First-principles data

monoclinic VNbTe4 (space group P2/m) was studied in r2SCAN+rVV10, where its mean Bader charge on niobium atoms equals 1.28 e, its mean Bader charge on vanadium atoms equals 1.12 e and its mean Bader charge on tellurium atoms equals -0.60 e.
monoclinic MnHP2O7 (space group P2_1/c) was studied in r2SCAN+U, where its mean Bader charge on manganese atoms equals 1.97 e, its mean Bader charge on hydrogen atoms equals 0.68 e, its mean Bader charge on phosphorus atoms equals 3.90 e and its mean Bader charge on oxygen atoms equals -1.49 e.
Within DFT (r2SCAN), tetragonal Pb3Mg5Rb2 (space group I4/mmm) is found to have a mean Bader charge on rubidium atoms of 0.70 e, a mean Bader charge on magnesium atoms of 1.35 e and a mean Bader charge on lead atoms of -2.71 e.
Rb2MnCl4F2 (space group I4/mmm) was studied in r2SCAN+U+rVV10, where its mean Bader charge on rubidium atoms equals 0.88 e, its mean Bader charge on manganese atoms equals 1.87 e, its mean Bader charge on chlorine atoms equals -0.57 e and its mean Bader charge on fluorine atoms equals -0.68 e.
Within DFT (r2SCAN), orthorhombic Zn3CuRh2 (space group Cmmm) is found to have a mean Bader charge on rhodium atoms of -0.57 e, a mean Bader charge on copper atoms of -0.01 e and a mean Bader charge on zinc atoms of 0.38 e.
Within DFT (r2SCAN), tetragonal Y2ScCBi (space group P4/mmm) is found to have a mean Bader charge on yttrium atoms of 1.53 e, a mean Bader charge on scandium atoms of 1.43 e, a mean Bader charge on carbon atoms of -2.43 e and a mean Bader charge on bismuth atoms of -2.06 e.
Within r2SCAN+rVV10, monoclinic SrRb2GeCl6 (space group P2_1/c) is found to have a mean Bader charge on rubidium atoms of 0.87 e, a mean Bader charge on strontium atoms of 1.61 e, a mean Bader charge on germanium atoms of 1.21 e and a mean Bader charge on chlorine atoms of -0.76 e.
Within r2SCAN+rVV10, rhombohedral C12H25Cl3CuN4 (space group R3) is found to have a mean Bader charge on nitrogen atoms of -1.05 e, a mean Bader charge on hydrogen atoms of 0.08 e, a mean Bader charge on copper atoms of 1.02 e, a mean Bader charge on carbon atoms of 0.27 e and a mean Bader charge on chlorine atoms of -0.71 e.
Within r2SCAN+rVV10, orthorhombic Bi2Zr (space group Pnnm) is found to have a mean Bader charge on zirconium atoms of 1.33 e and a mean Bader charge on bismuth atoms of -0.66 e.
Within DFT (r2SCAN), Cu7ZnSi2 (space group I4/mmm) is found to have a mean Bader charge on copper atoms of -0.06 e, a mean Bader charge on zinc atoms of 0.20 e and a mean Bader charge on silicon atoms of 0.11 e.
Within r2SCAN+rVV10, monoclinic C4H12I4PtS2 (space group P2_1/c) is found to have a mean Bader charge on platinum atoms of 0.24 e, a mean Bader charge on carbon atoms of -0.17 e, a mean Bader charge on hydrogen atoms of 0.08 e, a mean Bader charge on sulfur atoms of 0.16 e and a mean Bader charge on iodine atoms of -0.22 e.
Within r2SCAN+rVV10, cubic Pd2AgTe4 (space group Fd-3m) is found to have a mean Bader charge on silver atoms of 0.06 e, a mean Bader charge on palladium atoms of -0.11 e and a mean Bader charge on tellurium atoms of 0.04 e.
rhombohedral ZrMn2CaO6 (space group R3) was studied in r2SCAN+U, where its mean Bader charge on calcium atoms equals 1.61 e, its mean Bader charge on manganese atoms equals 1.78 e, its mean Bader charge on zirconium atoms equals 2.63 e and its mean Bader charge on oxygen atoms equals -1.30 e.
HgCo(SCN)4 (space group I-4) was studied in DFT (r2SCAN), where its mean Bader charge on mercury atoms equals 0.63 e, its mean Bader charge on cobalt atoms equals 1.43 e, its mean Bader charge on carbon atoms equals 0.59 e, its mean Bader charge on nitrogen atoms equals -1.41 e and its mean Bader charge on sulfur atoms equals 0.30 e.
monoclinic Tc3Np2Si4 (space group P2_1/c) was studied in DFT (r2SCAN), where its mean Bader charge on neptunium atoms equals 1.33 e, its mean Bader charge on technetium atoms equals -0.50 e and its mean Bader charge on silicon atoms equals -0.28 e.
monoclinic Rh3Ni2 (space group C2/m) was studied in DFT (r2SCAN), where its mean Bader charge on nickel atoms equals 0.20 e and its mean Bader charge on rhodium atoms equals -0.13 e.